First-principles data

According to r2SCAN+rVV10, the reaction H2S(g) → SH* + H* (dissociative adsorption; SH goes to the In atom and H to the P atom) at two bonded surface atoms (bare In and bare P) on clean InP(110) surface (1.47 nm² supercell) has a TS bond length of the new S-In bond of 2.60 Å, a TS bond length of the new H-P bond of 1.65 Å, a TS bond length of the scissile S-H bond of 1.81 Å and a lower bound on the imaginary frequency of the transition state of 809 cm⁻¹.